Calculated properties

1. V_Si near the interface of 4H-SiC with SiO$_{2}$ on both polar c-plane faces, 3.2 Å into the 4H-SiC from interface 1, the Si face, (0001), of 4H-SiC against SiO2, at a site bonded to 4 C: HSE06 (remark: one site in one model; this method missed its lab check) trap energy E$_{T}$ − E$_{V}$ for the -2/-3 transition, with respect to the a-SiO$_{2}$ valence band 4.88 eV, (-2/-3) charge transition level below the CBM of amorphous SiO$_{2}$ 2.59 eV